Calculated properties

At the LAK level, MgScSe2I (I-4m2) shows a mean atomic volume of 30.5 A^3/atom.

At the PBE level, the potassium gold indium iodide K2AuInI6 (P4/mmm, tetragonal) (P = 6 GPa) shows a relative volume change of -16.80 %.